Simulation summary

According to LDA, B2 IrAl (remark: doubtful) has a density of electronic states g(E) within roughly 0.2 eV on either side of the Fermi level of 0.232 states/eV per atom and a mean Fermi speed of 4.067 10⁵ m/s.
According to LDA, Sn<sub>2</sub>GeSi (Pmm2) (remark: doubtful) has a density of electronic states g(E) within roughly 0.2 eV on either side of the Fermi level of 0.064 states/eV per atom.